DFT results

amorphous SiO2 with 4.1 OH per nm², C atom (in C8H26N4Zr; bonded to 3 H and N; one of 8 alike) of reacted Zr(NMe2)4 (turned into C8H26N4Zr (with H2 from the slab, on O)), coverage 0.69 per nm² by HSE06 ΔSCF on r2SCAN+rVV10 geometries (remark: not checked against measurements; one small patch, and a learned potential made the glass; the surface is metastable, as it has a lower form; other products may be lower) → ΔE_B(C 1s) referenced to the mean of 8 C atoms bonded to 3 H and N in gas-phase TDMAZ 0.48 eV
Ti2AlN (titanium aluminum nitride) (space group P63/mmc), Ga_N center by optB86b-vdW on r2SCAN geometries (remark: not checked against measurements) → Ga impurity formation energy, referenced to bulk Ga and N2 7.02 eV
gallium arsenide (GaAs), O_As-O_As associate, charge +2, C2v symmetry, local vibrational mode: the 6th highest of 6 by r2SCAN (remark: may lie within the host's longitudinal optical band) → vibrational frequency in the harmonic approximation 290 cm-1
dissociative electron capture by gaseous LaCl3(CO) to give LaCl2(CO)⁻ and atomic chlorine by r2SCAN-D4//ωB97X-D3(BJ) (remark: not checked against measurements) → 0 K thermochemical threshold energy 3.41 eV
SiF(CH3)2* → Si(CH3)2* + F* on Pt(111) by RPBE//rev-vdW-DF2 (remark: not checked against measurements) → Δ_rE for separately adsorbed species 1.52 eV
reaction Ni(dmap)2(g) + 2 SiH3N(CH3)2(g) → NiSi2(s) + Hdmap(g) + CH3N(CH3)CH2C(CH3)O(g) + 2 HN(CH3)2(g) + 2 H2(g), Hdmap: 1-dimethylamino-2-propanol, dmap: 1-dimethylamino-2-propoxide by ωB97M-V with measured sublimation enthalpies and rev-vdW-DF2's formation energy of the solid (remark: this method missed its lab check) → ΔH_298K for the reaction -0.76 eV
In-doped layered hexagonal Zn0.67Mg0.33O with charge-compensating cation vacancies (In on 4.17%, vacancies on 2.08% of cation sites), layers held flat, stress-free, Zn29Mg16In2O48 SQS supercell, one configuration by HSE06 on r2SCAN+rVV10 geometries (remark: this method missed its lab check) → theoretical bandgap (counting any defect levels) 2.99 eV
the reaction N2H4* → NH2NH* + H* on Ir(111) precovered with 1.9 (EtCp) per nm², 1.61 nm² cell by optB88-vdW//rev-vdW-DF2 (remark: the same calculation in rev-vdW-DF2 missed its lab check on clean surfaces' barriers; any barrier to entering the layer is left out) → apparent activation energy relative to the gas-phase reactant -0.50 eV
gas-phase protolysis Nb((CH3)3CN)(N(CH3)2)3 + CH3CH(CH3)OH → Nb(CH3CH(CH3)O)((CH3)3CN)(N(CH3)2)2 + HN(CH3)2 by ωB97M-V//ωB97X-D3(BJ) (remark: this method missed its lab check on activation energies) → enthalpy of activation at 298 K (singlet pathway, from separated reactants) -27.7 kJ mol⁻¹
monoclinic hafnium oxide, Os_Hf center, charge -3, spin 1/2, about C1 symmetry, nucleus: O with 1 Os at 2.08 Å and 3 Hf at 2.10 to 2.22 Å, 2.08 Å from the atom with the most spin by PBEsol on HSE06 geometries (remark: this charge is never the stable one) → isotropic hyperfine parameter a for ¹⁷O 0.39 MHz, A_dip(¹⁷O) (A∥ = A_iso + 2A_dip) -2.99 MHz, ¹⁷O quadrupole coupling constant -3.13 MHz, N↑ − N↓ in the atom's Voronoi cell 0.017 electrons
α-alumina, H_i-Zr_Al associate, charge -1, spin 1/2, about C1 symmetry, nucleus: Al with 6 O at 1.82 to 1.98 Å, 3.63 Å from the atom with the most spin by PBEsol on HSE06 geometries → ²⁷Al C_Q -3.47 MHz, N↑ − N↓ in the atom's Voronoi cell 0.004 electrons
zinc-blende GeSi (space group F-43m), Ir_Ge center, ordered approximant, zero net defect charge, unpaired electrons: 1 by r2SCAN → radial distance R of the 3 nearest Si atoms from Ir 2.31 Å, Ir–Si bond-stretching force constant (3 nearest Si neighbours) 10.9 eV/Å², 4th shortest Ir–Si interatomic distance 2.33 Å, bond-stretching force constant k between Ir and its 4th closest Si atom 10.2 eV/Å²